Ti(NH3)I4* → TiI4* + NH3* on N/Ti-terminated TiN(100) was studied in optB88-vdW//rev-vdW-DF2 (remark: this method puts whole depositions too far uphill; an adsorbed state has a lower form, perhaps behind a barrier), where its reaction energy with each species adsorbed separately equals 1.78 eV.

Within PBE0-D3(BJ)/SMD//B3LYP-D4, the aqueous cleavage of the Si-Cl bond of Si(OSiH3)(OH)2-Cl (a cluster model of SiO2 with leftover Cl) by HF (3 further explicit waters, etchant at 1 mol/L, associative path) (remark: this method missed its lab check) is found to have a Gibbs free energy of the reactant complex relative to the separated reactants at 25 °C of 14.4 kJ/mol, a G(TS1) − ΣG(isolated reactants) at 25 °C (Si–F bond formation and 2 H transfers) of 45.7 kJ/mol, a ΔG(separated reactants → intermediate adduct) at 25 °C of 20.1 kJ/mol, a G(TS2) − G(separated reactants) for the Si–Cl bond-breaking step at 25 °C of 21.8 kJ/mol and a ΔG of the product complex vs. separated reactants (25 °C) of -31.5 kJ/mol.